Calculated properties

* methylated a-SiO2 (SiOCH model) with 2.8 Si-CH3 and 1.4 OH per nm², reaction O-H* + Hf(NO3)4 → O-Hf(NO3)3* + HNO3, 1.45 nm² supercell: r2SCAN+rVV10 (remark: one patch of a glass that a learned potential made; the saddle covers only an earlier part of the step; the slab may have a lower form) zero-point energy difference between the transition state and the separated reactants 0.04 eV
* amorphous silicon oxycarbide with 9% C and no H (modelled as Si42C10O64), reaction Si-O + H2O → Si-OH + H-O of one molecule with one Si-O bond, at one 1.63 Å bond picked as typical, with the attacked Si bonded to 3 O and 1 C, and the leaving O to 2 Si at an angle of 139° to the bond: r2SCAN+rVV10 (remark: the glass is a bond-switching model; other bonds change too; the highest of 3 saddles; rough, as the saddle's unstable mode wasn't resolved) zero-point energy correction to the transition-state energy relative to the free gas and the empty glass 0.11 eV
* p-OSG (SiCOH) with 2 CH3 per 3 Si (cell composition Si27C18O45H54), reaction Si-CH3 + H2 → Si-H + CH4 of one molecule with one Si-CH3 bond, attack at the Si of one SiO3C1 unit, 1.84 Å bond picked for low saddle-point energy, leaving C attached to 3 H and 1 Si at 110°, 111° and 111° to this bond: r2SCAN+rVV10 (remark: the glass is a bond-switching model; other bonds change too) zero-point energy correction to the transition-state energy relative to the free gas and the empty glass 0.12 eV
* amorphous SiBCN with 8 at.% H (Si28B24N54C8H10 model), reaction Si-N + HF → Si-F + H-N of one molecule with one Si-N bond, for one 1.74 Å Si–N linkage taken as typical, its attacked Si having 4 bonds to N and its outgoing N having 1 to B and 2 to Si, at 116° and 121° to the linkage: r2SCAN+rVV10 (remark: the glass is a bond-switching model; other bonds change too; this glass's gap and easiest reactions may be those of defects; the attacked bond doesn't fully break) zero-point energy correction to the transition-state energy relative to the free gas and the empty glass -0.01 eV, ZPVE contribution to the reaction energy ΔEr (w.r.t. the gas-phase reactant and guest-free glass) 0.12 eV
* wurtzite CoO(0001) with 5.7 bridging OH per nm² (a model of cobalt's native oxide), reaction C6H6N* + H2 → aniline + H* at a full inhibitor layer of aniline (bound by aniline + OH* → C6H6N* + H2O; 3.6 per nm²), 1.40 nm² cell: r2SCAN+rVV10 (remark: the reference surface relaxed to a lower form; the surface rearranged as it relaxed) zero-point energy difference between the transition state and the separated reactants 0.13 eV
* hydrogenated amorphous SiCN with 39 atomic percent hydrogen (simulated as Si36N22C28H54), reaction Si-CH3 + H2 → Si-H + CH4 of one molecule with one Si-CH3 bond, single typical site: bond length 1.87 Å, Si under attack with 2 N and 2 C neighbors, departing C with 3 H and 1 Si neighbors and angles to the bond of 107°, 111° and 115°: r2SCAN+rVV10 (remark: the glass is a bond-switching model; other bonds change too) zero-point energy correction to the transition-state energy relative to the free gas and the empty glass 0.11 eV
* a-HfO2 with an OH site density of 6.7 sites/nm², reaction C4H9S* + H2 → BuSH + H* at a full inhibitor layer of butanethiol (bound by BuSH + OH* → C4H9S* + H2O; 3.3 per nm²), 1.19 nm² supercell: r2SCAN+rVV10 (remark: one patch of a glass that a learned potential made) zero-point energy difference between the transition state and the separated reactants 0.09 eV
* BPSG oxide with atomic ratios B/Si = 3/14 and P/Si = 2/14 (simulation cell Si28B6P4O75), reaction P=O + HF → P(F)-OH of one molecule with one P=O bond, at one 1.46 Å bond picked for a low transition state and for a low product, with the attacked P bonded to 4 O, and the double bond's O to 1 P: r2SCAN+rVV10 (remark: the glass is a bond-switching model; other bonds change too; the highest of 2 saddles) zero-point energy correction to the transition-state energy relative to the free gas and the empty glass 0.01 eV